Relaxed structures from a DFT study of Ge on As's site at the B core of the 30° Shockley partial in BAs (F-43m)

They can include metastable forms and reference structures, such as a clean host or a free molecule. Learned potentials proposed many of the starting structures, and made any amorphous part.

The defect in the dipole's cell (As287B288Ge, charge -1), relaxed in r2SCAN:
576
Lattice="18.0959 -16.6167 0.8433 17.1672 16.6167 -0.6945 0 0 13.5337" pbc="T T T"
As 10.554 7.951 -0.267
B 12.529 8.636 -0.168
B 24.259 8.645 -0.209
B 14.579 3.106 -0.057
As 14.527 5.178 -0.114
As 20.396 5.178 -0.095
B 16.483 5.865 -0.091
B 22.331 5.871 -0.134
As 16.465 7.937 -0.104
As 22.32 7.935 -0.146
B 18.421 8.624 -0.099
As 12.546 10.72 -0.147
As 18.426 10.695 -0.076
B 14.524 11.399 -0.085
B 20.378 11.381 -0.095
As 18.51 2.413 -0.02
B 20.444 3.11 -0.045
As 14.572 13.474 -0.017
As 20.402 13.453 -0.04
B 16.547 14.168 0.008
As 16.663 -0.352 0.088
B 12.799 0.334 0.077
B 18.592 0.342 0.067
B 22.655 -2.406 0.223
As 10.906 -0.386 0.152
B 10.939 -2.471 0.256
As 24.71 -5.853 0.379
B 9.052 -5.302 0.403
As 9.053 -3.283 0.397
As 26.688 -3.016 0.422
As 7.088 -5.935 0.496
B 26.683 -5.129 0.471
B 5.176 -2.474 0.608
As 5.226 -0.372 0.742
B 28.711 -2.375 0.774
B 3.343 0.352 0.828
As 34.774 -0.355 0.972
B 32.858 0.354 1.018
As 3.546 2.435 1.008
B 5.551 3.112 1.083
As 28.855 -0.298 1.155
As 5.594 5.191 1.157
B 29.108 3.189 1.298
As 29.139 5.241 1.333
B 7.58 5.856 1.32
B 25.25 5.915 1.438
As 25.236 7.949 1.446
B 9.566 8.662 1.39
As 9.648 2.365 1.499
As 27.175 2.522 1.499
As 11.565 5.171 1.495
As 23.332 5.2 1.537
As 13.517 7.945 1.54
As 21.439 2.424 1.646
B 11.608 3.092 1.564
B 23.363 3.131 1.587
As 17.471 5.175 1.61
B 13.529 5.867 1.558
B 19.418 5.863 1.6
As 19.398 7.931 1.588
B 15.483 8.63 1.583
B 21.345 8.619 1.558
As 15.495 10.706 1.608
As 21.343 10.681 1.577
B 17.459 11.393 1.626
As 8.094 -0.564 1.747
B 21.532 0.351 1.729
As 15.576 2.413 1.661
B 17.52 3.104 1.66
As 17.498 13.467 1.688
B 19.457 14.162 1.678
B 17.749 -13.473 1.845
As 13.748 -0.361 1.803
As 19.601 -0.348 1.761
As 25.399 -0.293 1.755
B 9.904 0.313 1.809
B 15.678 0.342 1.77
As 15.79 -14.172 1.855
As 17.796 -11.401 1.907
B 19.759 -10.712 1.924
As 19.778 -8.637 1.949
B 15.863 -7.944 1.945
As 15.85 -5.877 1.934
B 17.796 -5.184 1.922
As 11.914 -3.144 1.95
As 17.752 -3.113 1.873
B 13.838 -2.432 1.886
B 19.696 -2.42 1.87
B 13.915 -10.701 1.953
As 13.917 -8.637 1.978
B 21.742 -7.949 1.992
As 21.737 -5.871 1.974
B 11.944 -5.211 1.991
B 23.699 -5.172 2.035
As 23.667 -3.092 1.965
B 25.619 -2.356 2.02
As 25.695 -8.66 2.139
B 10.021 -7.985 2.082
As 10.015 -5.937 2.086
B 8.069 -2.57 2.08
As 27.678 -5.853 2.208
B 6.119 -5.255 2.215
B 27.173 0.564 2.172
As 6.129 -3.203 2.251
B 29.665 -5.193 2.376
B 6.347 0.317 2.411
As 29.707 -3.113 2.45
B 31.711 -2.439 2.527
As 2.384 -0.361 2.503
B 0.466 0.35 2.551
As 31.904 -0.354 2.696
B 30.028 0.35 2.776
As 6.555 2.386 2.768
As 30.077 2.455 2.928
B 28.171 5.924 3.034
B 8.577 3.029 3.093
B 26.201 3.29 3.14
As 8.578 5.139 3.057
Ge 26.204 5.299 3.134
As 10.554 7.953 3.118
B 10.554 5.854 3.151
B 22.35 5.87 3.245
As 22.326 7.932 3.236
B 12.528 8.638 3.217
B 24.271 8.622 3.172
As 12.544 10.724 3.24
As 12.62 2.402 3.305
As 24.336 2.456 3.279
B 14.573 3.103 3.329
B 20.453 3.108 3.336
As 14.525 5.176 3.27
As 20.409 5.177 3.29
B 16.482 5.864 3.292
As 16.465 7.937 3.279
B 18.422 8.624 3.283
As 18.429 10.697 3.306
B 14.521 11.4 3.303
B 20.384 11.384 3.287
As 20.417 13.457 3.34
B 18.615 0.344 3.445
B 24.356 0.368 3.392
As 18.518 2.415 3.362
As 14.565 13.476 3.374
B 16.54 14.168 3.398
As 18.701 -14.175 3.525
B 20.677 -13.477 3.55
As 16.683 -0.35 3.467
As 22.476 -0.339 3.459
B 12.741 0.333 3.481
B 14.846 -13.464 3.574
As 14.877 -11.395 3.629
As 20.732 -11.403 3.617
B 16.828 -10.707 3.609
As 16.84 -8.636 3.633
B 18.794 -7.947 3.637
As 18.783 -5.875 3.624
B 14.87 -5.186 3.626
B 20.737 -5.186 3.645
As 14.829 -3.12 3.58
As 20.693 -3.114 3.588
B 10.926 -2.459 3.644
B 16.763 -2.421 3.552
B 22.638 -2.408 3.61
As 10.809 -0.394 3.556
B 22.709 -10.723 3.679
As 11.009 -8.661 3.745
As 22.732 -8.639 3.7
B 12.941 -7.943 3.68
As 12.933 -5.887 3.671
B 24.706 -7.951 3.796
As 24.712 -5.854 3.762
B 9.027 -5.24 3.791
As 9.015 -3.174 3.789
As 26.703 -3.03 3.799
As 7.09 -5.939 3.883
B 26.689 -5.136 3.851
B 5.206 -2.478 3.989
B 27.234 0.559 3.999
B 28.739 -2.393 4.137
As 5.341 -0.391 4.1
B 3.414 0.343 4.183
As 34.749 -0.355 4.381
As 28.989 -0.322 4.416
B 32.828 0.352 4.432
As 3.559 2.429 4.382
B 5.558 3.106 4.455
As 5.598 5.188 4.535
B 29.128 3.197 4.645
As 27.206 2.513 4.706
As 29.143 5.244 4.685
B 7.582 5.855 4.701
B 9.566 8.663 4.775
As 9.622 2.355 4.889
B 11.595 3.083 4.949
As 11.559 5.165 4.88
As 23.328 5.202 4.939
B 13.527 5.862 4.942
B 25.247 5.917 4.859
As 13.516 7.942 4.923
As 25.236 7.952 4.86
B 21.344 8.617 4.94
As 25.525 -0.28 5.011
As 15.58 2.413 5.041
As 21.435 2.424 5.038
B 17.522 3.105 5.04
B 23.357 3.133 4.971
As 17.472 5.175 4.992
B 19.419 5.863 4.98
As 19.397 7.93 4.97
B 15.483 8.627 4.966
As 15.497 10.703 4.99
As 21.34 10.678 4.961
B 17.461 11.391 5.008
B 15.688 0.342 5.139
B 21.513 0.35 5.137
As 17.504 13.465 5.067
B 19.464 14.161 5.056
As 15.783 -14.172 5.246
B 17.744 -13.473 5.235
As 13.766 -0.36 5.167
As 19.59 -0.348 5.164
B 9.797 0.301 5.247
As 17.794 -11.401 5.292
B 13.918 -10.698 5.344
B 19.758 -10.71 5.309
As 19.778 -8.635 5.333
B 15.864 -7.943 5.33
As 15.85 -5.876 5.319
B 17.795 -5.184 5.307
As 11.917 -3.145 5.326
As 17.751 -3.114 5.259
As 23.68 -3.081 5.343
B 13.842 -2.432 5.264
B 19.693 -2.42 5.257
As 13.919 -8.635 5.358
B 10.021 -7.986 5.447
B 21.744 -7.946 5.376
As 10.017 -5.939 5.449
As 21.74 -5.866 5.357
B 11.946 -5.211 5.368
B 23.706 -5.165 5.416
B 25.645 -2.344 5.385
As 25.695 -8.661 5.522
B 8.043 -2.563 5.547
As 27.675 -5.851 5.594
B 6.114 -5.26 5.601
As 6.115 -3.212 5.65
B 29.659 -5.187 5.766
As 29.694 -3.102 5.846
B 31.692 -2.432 5.919
As 8.034 -0.56 5.91
As 2.415 -0.361 5.863
B 6.233 0.335 5.852
B 0.498 0.351 5.915
As 31.807 -0.34 6.111
B 29.858 0.384 6.198
As 6.529 2.397 6.162
As 30.028 2.468 6.314
As 8.573 5.141 6.443
B 28.171 5.906 6.413
B 8.567 3.034 6.481
B 26.271 3.119 6.506
As 26.233 5.206 6.503
B 10.552 5.853 6.535
As 10.554 7.951 6.5
B 22.332 5.871 6.628
As 22.32 7.935 6.62
B 12.529 8.636 6.599
B 24.259 8.645 6.555
As 12.546 10.72 6.62
B 24.513 0.382 6.738
As 12.63 2.403 6.684
As 18.51 2.413 6.747
As 24.35 2.443 6.651
B 14.579 3.106 6.71
B 20.444 3.109 6.72
As 14.528 5.178 6.653
As 20.397 5.178 6.677
B 16.484 5.865 6.675
As 16.466 7.937 6.663
B 18.421 8.623 6.667
As 18.426 10.695 6.691
B 14.524 11.399 6.682
B 20.378 11.381 6.671
As 14.572 13.474 6.75
As 20.403 13.453 6.727
As 22.56 -0.336 6.819
B 12.799 0.334 6.844
B 18.592 0.342 6.834
B 16.548 14.168 6.775
As 18.712 -14.175 6.904
B 20.686 -13.479 6.928
B 16.756 -2.423 6.937
As 10.906 -0.386 6.919
As 16.663 -0.352 6.854
B 14.824 -13.47 6.962
As 14.874 -11.398 7.015
As 20.736 -11.405 6.997
B 16.827 -10.709 6.996
As 16.84 -8.637 7.016
B 18.795 -7.946 7.021
As 18.785 -5.873 7.007
B 14.863 -5.19 7.01
B 20.741 -5.181 7.028
As 14.822 -3.121 6.964
As 20.702 -3.107 6.969
B 10.939 -2.471 7.023
B 22.655 -2.406 6.99
B 22.712 -10.726 7.06
As 10.996 -8.654 7.125
As 22.733 -8.64 7.082
B 12.939 -7.955 7.063
As 12.924 -5.891 7.055
As 24.71 -5.852 7.146
B 24.706 -7.951 7.179
B 9.052 -5.302 7.168
B 26.683 -5.129 7.238
As 9.053 -3.283 7.164
As 26.687 -3.016 7.188
As 7.088 -5.934 7.268
B 5.176 -2.474 7.375
B 28.708 -2.373 7.541
As 5.226 -0.372 7.509
B 3.343 0.352 7.595
As 34.774 -0.355 7.739
B 32.859 0.354 7.785
As 3.546 2.435 7.774
B 5.551 3.112 7.849
As 28.854 -0.293 7.921
As 5.595 5.191 7.923
B 29.114 3.185 8.062
As 29.135 5.235 8.086
B 7.58 5.856 8.086
B 25.257 5.908 8.211
As 25.238 7.958 8.216
B 9.567 8.662 8.157
As 9.649 2.365 8.266
As 27.179 2.525 8.251
B 11.608 3.092 8.331
B 23.362 3.127 8.349
As 11.564 5.171 8.262
As 23.323 5.194 8.306
B 13.529 5.866 8.325
As 13.517 7.945 8.307
B 15.483 8.63 8.35
B 21.344 8.619 8.324
As 21.342 10.682 8.344
As 15.576 2.412 8.428
As 21.436 2.422 8.412
B 17.52 3.104 8.426
As 17.469 5.175 8.378
B 19.415 5.863 8.367
As 19.397 7.931 8.355
As 15.495 10.706 8.375
B 17.458 11.393 8.393
B 19.457 14.162 8.445
As 8.094 -0.564 8.515
As 19.601 -0.348 8.528
As 25.398 -0.293 8.519
B 15.678 0.342 8.537
B 21.533 0.35 8.495
As 17.498 13.467 8.455
As 15.791 -14.172 8.621
B 17.749 -13.473 8.612
As 17.752 -3.114 8.64
B 19.696 -2.42 8.636
As 13.748 -0.361 8.57
B 9.904 0.313 8.576
As 17.798 -11.401 8.674
B 13.913 -10.699 8.725
B 19.761 -10.712 8.692
As 13.918 -8.637 8.743
As 19.778 -8.637 8.716
B 15.864 -7.945 8.713
As 15.85 -5.877 8.701
As 21.737 -5.87 8.74
B 17.796 -5.184 8.689
As 11.914 -3.144 8.717
As 23.667 -3.091 8.732
B 13.838 -2.432 8.653
B 10.023 -7.982 8.844
B 21.743 -7.949 8.759
B 11.945 -5.211 8.757
B 23.7 -5.171 8.802
B 8.069 -2.57 8.847
B 25.62 -2.356 8.788
As 25.695 -8.66 8.906
As 10.015 -5.933 8.852
B 27.167 0.573 8.941
As 27.678 -5.853 8.975
B 6.118 -5.251 8.982
As 6.129 -3.201 9.019
B 29.665 -5.192 9.143
As 29.706 -3.111 9.217
B 6.347 0.317 9.178
B 31.711 -2.439 9.293
As 2.384 -0.361 9.27
B 0.467 0.35 9.318
As 31.904 -0.353 9.462
B 30.027 0.351 9.543
As 6.555 2.386 9.534
As 30.079 2.455 9.695
As 8.578 5.139 9.824
B 28.169 5.92 9.803
B 8.578 3.029 9.86
B 26.21 3.288 9.906
As 26.205 5.292 9.9
B 10.554 5.854 9.918
As 10.554 7.953 9.884
B 24.268 8.625 9.939
As 24.327 2.46 10.046
As 14.524 5.176 10.037
B 22.345 5.871 10.012
As 16.465 7.937 10.046
As 22.323 7.934 10.003
B 12.528 8.638 9.984
As 12.543 10.724 10.006
As 12.62 2.402 10.072
As 18.516 2.414 10.129
B 14.573 3.103 10.095
B 20.452 3.107 10.103
As 20.404 5.176 10.057
B 16.479 5.864 10.059
B 18.421 8.625 10.05
As 18.428 10.697 10.073
B 14.521 11.4 10.07
B 20.383 11.385 10.054
As 14.565 13.476 10.141
As 20.417 13.458 10.107
As 16.682 -0.351 10.234
As 22.478 -0.335 10.226
B 12.741 0.333 10.248
B 18.614 0.343 10.212
B 24.363 0.369 10.158
B 16.54 14.168 10.164
As 18.701 -14.176 10.292
B 14.848 -13.464 10.341
B 20.678 -13.477 10.317
As 14.827 -3.122 10.346
B 16.762 -2.423 10.319
As 10.809 -0.394 10.323
As 14.878 -11.395 10.396
As 20.733 -11.403 10.384
B 16.829 -10.706 10.376
B 22.71 -10.723 10.446
As 16.841 -8.636 10.4
B 12.943 -7.952 10.447
B 18.795 -7.946 10.404
As 12.93 -5.89 10.438
As 18.783 -5.874 10.391
B 14.868 -5.19 10.393
B 20.738 -5.184 10.412
As 20.695 -3.112 10.355
B 10.926 -2.459 10.41
B 22.641 -2.406 10.377
As 11.003 -8.652 10.512
As 22.732 -8.639 10.467
As 24.713 -5.854 10.529
B 24.706 -7.951 10.563
As 7.088 -5.934 10.65
B 9.028 -5.239 10.558
B 26.689 -5.136 10.618
As 9.015 -3.173 10.557
As 26.702 -3.03 10.565
B 5.205 -2.475 10.756
B 27.23 0.568 10.765
B 28.737 -2.39 10.903
As 5.341 -0.39 10.867
B 3.414 0.343 10.949
As 34.749 -0.355 11.148
As 3.558 2.429 11.149
As 28.987 -0.317 11.184
B 32.828 0.352 11.199
B 5.558 3.105 11.222
As 5.599 5.188 11.302
B 29.133 3.194 11.414
As 27.211 2.517 11.488
As 29.142 5.239 11.467
B 7.583 5.854 11.468
B 9.566 8.663 11.542
As 11.558 5.165 11.647
B 25.256 5.911 11.622
As 25.238 7.96 11.623
As 9.622 2.355 11.656
B 11.595 3.083 11.716
B 23.356 3.13 11.743
As 23.32 5.196 11.703
B 13.526 5.862 11.709
B 19.415 5.863 11.747
As 13.516 7.942 11.69
As 19.396 7.931 11.737
B 15.483 8.627 11.733
B 21.343 8.617 11.708
As 21.339 10.679 11.728
As 25.525 -0.278 11.781
As 15.579 2.413 11.808
As 21.432 2.422 11.806
B 17.522 3.105 11.808
As 17.47 5.175 11.758
As 15.497 10.703 11.757
B 17.461 11.391 11.775
As 17.503 13.465 11.834
B 19.464 14.161 11.823
As 13.765 -0.361 11.934
As 19.59 -0.348 11.931
B 15.688 0.342 11.906
B 21.513 0.349 11.905
As 15.783 -14.172 12.013
B 17.745 -13.473 12.001
As 17.751 -3.114 12.025
B 13.841 -2.432 12.031
B 19.693 -2.42 12.024
B 9.796 0.301 12.014
As 17.796 -11.4 12.058
B 13.917 -10.696 12.105
B 19.759 -10.71 12.075
As 13.919 -8.635 12.127
As 19.778 -8.634 12.1
B 15.865 -7.944 12.097
B 21.744 -7.946 12.142
As 15.849 -5.877 12.086
As 21.741 -5.866 12.123
B 11.947 -5.212 12.136
B 17.795 -5.184 12.074
As 11.917 -3.145 12.093
As 23.681 -3.08 12.11
B 10.024 -7.983 12.219
As 10.017 -5.936 12.217
B 23.707 -5.165 12.183
B 25.646 -2.343 12.152
As 25.695 -8.661 12.289
B 8.043 -2.563 12.314
As 27.675 -5.851 12.361
B 6.113 -5.257 12.368
As 6.115 -3.209 12.416
B 29.659 -5.187 12.532
As 29.694 -3.102 12.613
As 2.415 -0.361 12.63
B 6.233 0.335 12.619
B 31.692 -2.432 12.685
As 8.034 -0.559 12.679
B 0.498 0.35 12.682
As 31.806 -0.34 12.877
As 6.529 2.397 12.929
B 29.857 0.385 12.966
As 30.028 2.468 13.089
B 8.567 3.034 13.248
As 8.573 5.141 13.21
B 28.172 5.906 13.19
B 26.272 3.119 13.284
As 26.233 5.206 13.283
B 10.552 5.853 13.302
As 24.35 2.443 13.425
B 24.513 0.383 13.508
As 12.63 2.403 13.451
As 22.56 -0.335 13.587
As 18.712 -14.175 13.671
B 14.824 -13.47 13.729
B 20.686 -13.479 13.695
As 14.822 -3.121 13.731
As 20.702 -3.107 13.736
B 16.756 -2.423 13.704
As 14.874 -11.398 13.78
As 20.736 -11.405 13.764
B 16.827 -10.709 13.759
B 22.712 -10.726 13.827
As 16.84 -8.637 13.784
As 22.733 -8.641 13.849
B 12.939 -7.955 13.832
B 18.795 -7.946 13.787
As 12.924 -5.891 13.823
As 18.785 -5.873 13.774
B 14.863 -5.19 13.777
B 20.741 -5.181 13.795
As 10.996 -8.654 13.899
B 24.706 -7.951 13.946
